Calculated properties

interstitial N₂ molecule in 1:2:1 amorphous In-Ga-Zn oxide (ratio In:Ga:Zn), E_F at the CBM, relative to N₂ gas; HSE06 (relaxed in HSE06) (remark: a learned potential made the glass; not checked against measurements; without dispersion); standard deviation of the formation energy across sites adjacent to voids in charge state 0 0.26 eV
glassy HfO₂, reaction Hf-O + H2O → Hf-OH + H-O of one molecule with one Hf-O bond, single typical site: bond length 2.48 Å, Hf under attack with 7 O neighbors, departing O with 3 Hf neighbors and angles to the bond of 96° and 138°; rev-vdW-DF2 on r²SCAN+rVV10 geometries (remark: barely checked against measurements; a learned potential made the glass; other bonds change too; probably about 0.2 eV too low, to judge by coupled cluster on molecules; the search is unsure in glasses with a metal; includes the molecule's move from another atom, where it may react more easily; next to no barrier is left with zero-point energy); barrier height from the molecule's lowest-energy configuration adjacent to the bond 0.00 eV
BaSn in Cmcm, orthorhombic, structure optimized with r2SCAN, axes chosen so that b > a > c; LAK; specific Sharvin conductance, (111) plane 0.0849 ×10¹⁵ S/m²
gaseous MnCl, name: manganese monochloride; r²SCAN-D4//ωB97X-D3(BJ) (remark: not checked against measurements); vertical ionisation energy (VIE) 8.10 eV; adiabatic ionisation energy 7.93 eV; vertical first electron affinity 1.08 eV; electron affinity (adiabatic) 1.11 eV; vertical detachment energy (VDE) of the anion 1.22 eV
(110) surface of RuAl with 1.0 terrace Br per nm², etch step *AlBr + *Br → AlBr2(g) (the Al is an adatom, and takes Br from the terrace), A = 1.00 nm² per surface cell; rev-vdW-DF2//r²SCAN+rVV10 (remark: not checked against measurements; a higher saddle may lie on the way; its electronic state is in doubt; r2SCAN+rVV10's magnetism here may be an artefact); barrier height 0.48 eV; reverse barrier from the adsorbed products 0.04 eV
non-crystalline In₂O₃, In atom (bonded to 5 O; 3.05 Å from the defect) at interstitial H (charge +1; as a hydroxyl; nearest metals In at 2.7 Å, In at 2.7 Å, In at 2.8 Å, In at 3.1 Å and In at 3.3 Å); DFT (r2SCAN) (remark: not checked against measurements; a learned potential made the glass; includes a lasting rearrangement of the glass; without the cell's charged background, about 0.2 eV higher per unit of positive charge; with the core hole its sign may differ); ΔE_B(In 1s, initial state) with respect to the pristine-film In average -0.12 eV; initial-state In 1s core-level binding energy shift relative to the same atom in the defect-free structure -0.11 eV
gaseous W(tBu)Cl5⁻, doublet, anion of: (tert-butyl)pentachlorotungsten; ωB97X-D3(BJ); maximum Cl-W-Cl angle 174 degrees
Ru(0001) (clean surface), reaction [C4H9S]* + CoCp(CO)2 → [C4H9S]Co(C5H5)(CO)* + CO (CoCp(CO)2 = dicarbonyl(cyclopentadienyl)cobalt) at a full inhibitor layer of butanethiol (bound by BuSH → C4H9S* + ½ H2; 5.7 per nm²), less one molecule per cell,, slab cell with a surface area of 1.57 nm²; r²SCAN+rVV10 (remark: not checked against measurements; a spectator ligand has slipped on or left its metal); final-state energy with products adsorbed, relative to reactants at infinite separation -1.11 eV
InP in F-43m, cubic, Sc on In's site at the intrinsic stacking fault on (111), net charge 0 e; r²SCAN (VASP) (remark: not checked against measurements); segregation energy at the site closest to the fault plane (negative = bound) -0.054 eV; change in the fault energy per 1% of sites (of the In sites, estimated for a dilute random solution) -1.2 mJ/m²
amorphous multicomponent oxide with In, Ga and Zn cations in a mole ratio of 4:2:3, Zn atom (bonded to 4 O at 1.92 to 2.10 Å), pristine, quenched model 2; r²SCAN with semicore states (remark: such values missed their lab check; a learned potential made the glass); ⁶⁷Zn C_Q 28.4 MHz
Pt₅Ga₃ in Cmmm, orthorhombic, structure optimized with r2SCAN, axes chosen so that b > a > c; r²SCAN+SOC + Boltzmann transport with a constant mean free path (remark: the same calculation in r2SCAN missed its lab check; the lattice has imaginary phonons at 295 K in one or more functionals; so anisotropic that a polycrystal's value can lie far from the mean); ordinary low-field Hall coefficient R_H for B ∥ a at 295 K (negative for electrons) -3.79 ×10⁻¹⁰ m³/C; low-field ordinary Hall constant at 295 K for a field applied along the b direction (positive if hole-like) -2.86 ×10⁻¹⁰ m³/C; 295 K low-field ordinary Hall coefficient (B along c, electrons negative, holes positive) -1.98 ×10⁻¹⁰ m³/C; direction-averaged ordinary low-field Hall coefficient R_H at 295 K (negative for electrons) -2.88 ×10⁻¹⁰ m³/C
WSi₂(112) (tetragonal, Si termination) with Ti on one top-plane Si site; rev-vdW-DF2 (remark: this method missed its lab check on pure metals); energy to replace one silicon atom with titanium using the elemental solids as reservoirs -0.08 eV; segregation energy ΔE_seg referenced to a like site 4.4 Å beneath the surface (negative values favour this site) -0.63 eV
Si, substitutional Cr dopant, neutral defect with 2 unpaired electrons; r²SCAN + T-matrix and Boltzmann transport (remark: this method missed its lab check; leaves out scattering by the defect's spin or reorientation); 300 K lattice thermal conductivity at a defect density of 1E17 cm-3 164 W/mK; phonon heat conductivity for 1 × 10¹⁸ defects per cubic centimetre at 300 K 161 W/mK; lattice thermal conductivity (LTC) with 1 × 10^19 defects/cm^3 at T = 300 K 140 W/mK; lattice thermal conductivity κ_L (300 K, 1e20 defects/cm³) 84.7 W/mK; phonon heat conductivity for 1 × 10²¹ defects per cubic centimeter at 300 K 33.2 W/mK
OH-terminated 4H-SiC(0001) (one OH per surface Si atom), band of the antisymmetric C-H stretch of CH3 bonded to Si (6 modes per cell) at the reacting site after the step O-H* + SiMe3(NMe2) → O-SiMe3* + HNMe2, A_cell = 1.0 nm²; r²SCAN+rVV10 (remark: an idealized termination; the product may have lower forms); intensity-weighted centroid of the harmonic frequencies 3102 cm⁻¹; Morse-corrected vibrational frequency 2974 cm⁻¹; harmonic wavenumber after deuteration (H → D) 2292 cm⁻¹
Cu in Fm-3m, cubic, cleavage through a sheet of Hf on Cu sites in the (111) plane, 4.52 Hf atoms/nm² (1 per 4 primitive surface cells), charge-neutral supercell, cleaved between atomic layers 2.06 Å apart; DFT (r2SCAN) (remark: not checked against measurements); relaxed W_sep (total for the two surfaces) 2.77 J/m2
low-density a-InGaZnO₄ model with ρ = 5.24 g·cm⁻³, Zn atom (bonded to 5 O at 1.99 to 2.19 Å) (the higher in coupling of 2 such), pristine, quenched model 5; HSE06 on r²SCAN geometries (remark: such values missed their lab check; a learned potential made the glass); ⁶⁷Zn C_Q 19.7 MHz
β-Si₃N₄(0001) with 6.0 NH₂/nm² and 6.0 NH/nm², band of the antisymmetric Si-C stretch of CH3 bonded to Si (mixed with the rock of CH3 bonded to Si; skeletal bend at Si bonded to two C, Cl and N; one mode per cell) at the reacting site after the step N-H* + SiMe3Cl → N-SiMe2Cl* + CH4, A_cell = 1.5 nm²; DFT-PBEsol (remark: not checked against measurements; the product may have lower forms); infrared intensity per cell for polarization perpendicular to the surface 4.3 km/mol
the gas-phase dissociation FeCpH⁺ (rearranged) → FeCp⁺ + H; ωB97M-V//ωB97X-D3(BJ) (remark: not checked against measurements); D(0 K) 2.13 eV
otherwise hydrogen-covered GaN(0001) surface, reaction OH* + H* → H2O(g) (recombinative desorption) at two neighbouring top atoms (Ga-OH and Ga-H), 3/4 ML H, 1.05 nm² supercell; ωB97M-V//r²SCAN+rVV10 (remark: r2SCAN+rVV10 missed its lab check on barriers); forward activation energy 1.86 eV; reverse barrier from the adsorbed products 0.15 eV; energetic span δE, max(E_j − E_i) with state j after state i, desorption included 3.07 eV
gas-phase reaction InEt3 → InEt2 + Et; ωB97M(2)//PBE0-D3(BJ) (remark: not checked against measurements); bond dissociation enthalpy (BDE) at 298 K 244.6 kJ mol⁻¹
single Mo-for-Ta substitution 4.0 Å under the terminating Al plane of Al₃Ta(110); BEEF-vdW on rescaled rev-vdW-DF2 geometries (remark: the same calculation in rev-vdW-DF2 missed its lab check on pure metals); energy to replace one tantalum atom with molybdenum using the elemental solids as reservoirs -0.05 eV
a-SiOC (9 at.% C, H-free, Si₄₂C₁₀O₆₄ supercell), one Ne atom, most favorable site in one cell, center to nearest glass atom 3.09 Å before insertion, shortest contact after insertion 3.10 Å for Ne–O, no thermal motion; r²SCAN+rVV10 (remark: the glass is a bond-switching model); atoms-in-molecules (AIM) charge on neon -0.01 e; max. atomic displ. (host atoms) 0.01 Å; ΔE_strain of the amorphous host 0.00 eV
hafnium-doped wurtzite AlN (6.25% of the cation sites) with 2.08% compensating cation vacancies, (0001) film, +3% biaxial strain, one Al₄₄Hf₃N₄₈ SQS, single-domain; DFT (r2SCAN) (remark: not checked against measurements); elastic constant C11 322 GPa; elastic constant C12 99 GPa; elastic constant C13 105 GPa; elastic constant C33 237 GPa; elastic constant C44 123 GPa
polar Pca2₁ Hf₀.₅Zr₀.₅O₂ with cation-site fractions of 9.38% Ga and 9.38% V, fully relaxed, single Hf₁₃Zr₁₃Ga₃V₃O₆₄ SQS; DFT (LDA); mean strain-clamped static permittivity, electronic plus ionic 31.5; ε_a at fixed strain (static, long axis) 27.4; ε_22^S (static) 33.2; static dielectric tensor component ε_33 at fixed strain, with 3 along the polar axis c 34.0
unimolecular gas-phase decomposition of FeF(CO)₃ to FeF(CO)₂ + CO; PBE0-D3(BJ)//ωB97X-D3(BJ) (remark: not checked against measurements; a ground state's spin is unsure); bond strength (BDE, 0 K) 0.84 eV
H_i in a-In-Ga-Zn-O (In:Ga:Zn = 3:2:1), independent structural model 8 with 174 atoms; DD-PBE0 (remark: a learned potential made the glass; the activation energy is too high, to judge by measurements); percolation threshold energy for long-range hopping above the most stable site, charge state +1 1.12 eV
gas-phase atomization of LiBr to Li + Br; CCSD(T)//ωB97X-D3(BJ) (remark: not checked against measurements); bond strength (BDE, 0 K) 4.20 eV
gaseous Ru(PH3)⁺, quartet, cation of: (phosphine)ruthenium; ωB97X-D3(BJ); Ru–P interatomic distance 2.310 Å
NiSi in Pnma, orthorhombic, substitutional Li impurity at the Ni site, rich conditions defined by equilibrium with the elemental solids or by vacancy formation energies falling to zero, other intermetallic or compound phases disregarded; DFT (r2SCAN) (remark: not checked against measurements); E_sol(Li), Ni-rich, μ_Li = E_bulk(Li) 1.77 eV; E_sol(Li), Si-rich, μ_Li = E_bulk(Li) 0.82 eV
ScRhSi₂ in Pnma, orthorhombic, at the r2SCAN equilibrium geometry, lattice constants ordered b < a < c; r²SCAN+SOC; specific Sharvin conductance, (001) plane 0.0877 ×10¹⁵ S/m²; specific Sharvin conductance, (100) plane 0.182 ×10¹⁵ S/m²; specific Sharvin conductance, (010) plane 0.260 ×10¹⁵ S/m²; specific Sharvin conductance, (110) plane 0.248 ×10¹⁵ S/m²; specific Sharvin conductance, (101) plane 0.162 ×10¹⁵ S/m²; specific Sharvin conductance, (011) plane 0.242 ×10¹⁵ S/m²
La-doped wurtzite Al₀.₆₇Sc₀.₃₃N with La on 16.7% of cation sites, (0001) layer biaxially strained by -3%, one Al₂₄Sc₁₆La₈N₄₈ quasirandom cell, no configurational averaging; DFT-PBEsol (remark: the same calculation in r2SCAN+rVV10 missed its lab check); ε_∞,⊥ 6.46; high-frequency dielectric constant parallel to the c axis 6.57
wurtzite AlN doped with 25% Sc on the cation sites, with the dopants aligned in continuous columns along the c axis, relaxed lattice, Al₃₆Sc₁₂N₄₈ simulation cell; r²SCAN+rVV10 (remark: this method missed its lab check); ε_∞,⊥ 4.81; high-frequency dielectric constant parallel to the c axis 4.98